{"formula": "V₂FePt₆", "sg": "P6̄2m", "xc": "r²SCAN", "remark": "not the ground state", "density of states within about 0.2 eV of the Fermi energy [states/eV per atom]": 0.675, "spin polarization near E_F [%]": -6.93, "highest spin moment of any atom [Bohr magnetons]": 3.289}
{"formula": "ThAsS", "sg": "P4/nmm", "case": "(101) surface, 7.2 Å film", "xc": "r²SCAN", "surface energy [J/m^2]": 0.92}
{"formula": "InGa3Sb4", "sg": "P3m1", "xc": "PBEsol0", "theoretical widest band gap in the vicinity of the Fermi level [eV]": 1.019, "theoretical gap between the highest occupied and lowest unoccupied levels [eV]": 1.019, "experiment": "Ga0.75In0.25Sb (alloy, F-43m): band gap 0.5 eV (polycrystal, 300 K, electrical and optical)"}
{"formula": "AlSiO₃", "sg": "P3̄1m", "xc": "PBEsol", "average electron effective mass [m₀]": 1.06}
{"formula": "Nb2Ru3In", "sg": "P4/mmm", "case": "(110) surface, 6.7 Å film", "xc": "PBEsol", "surface energy [J/m^2]": 2.03}
{"formula": "Sn₂Ge₃", "sg": "Cm", "case": "Bi on the Sn site (Bi_Sn) (site 1 of 4), 1 of 12 replaced", "xc": "HSE06", "density of states within about 0.4 eV of the Fermi energy [states/eV per atom]": 0.133}
{"formula": "CaNi₈", "sg": "I4/mmm", "xc": "r2SCAN+rVV10", "density of states within about 0.4 eV of the Fermi energy [states/eV per atom]": 1.102, "spin polarization near E_F [%]": -73.47, "highest spin moment of any atom [Bohr magnetons]": 0.701}
{"formula": "Pd₈NiPt₃", "sg": "P1", "xc": "PBEsol", "net spin moment [Bohr magnetons per atom]": 0.30}
{"formula": "Cu2GeSeTe2", "sg": "Cmc21", "case": "neutral Se vacancy, 36-atom cell, from the pure elements", "xc": "PBEsol+D3", "remark": "doubtful: it includes the strain energy of another functional's geometry", "defect formation enthalpy ΔH_f [eV]": 1.56}
{"formula": "InAl2NAs2", "sg": "I-4m2", "case": "neutral As interstitial, 30-atom cell, from the pure elements", "xc": "HSE06", "remark": "doubtful: it includes the strain energy of another functional's geometry", "defect formation enthalpy ΔH_f [eV]": 0.07}
{"formula": "HfZr₃N", "sg": "Pm3̄m", "case": "neutral vacant Zr site (Va_Zr), 40-site supercell", "xc": "SCAN+rVV10", "density of states within about 0.4 eV of the Fermi energy [states/eV per atom]": 0.866}
{"formula": "Pd₇Cu₅", "sg": "C2/m", "case": "(100)-oriented surface, 7.2 Å slab", "xc": "MEAM (force field)", "remark": "doubtful: the cells may differ in a second way, such as a distortion that only some of them made, so their differences needn't come from the stated change", "surface energy [J/m^2]": 1.26}